Q: What does PET-MAD-S 1.6 (machine-learned potential) give for YSc2In2N5 (R3m) (+3% (0001) biaxial strain)?
A: The energy relative to the unstrained cell is 27.30 meV/atom and the mean in-plane stress, positive in tension is 11.20 GPa.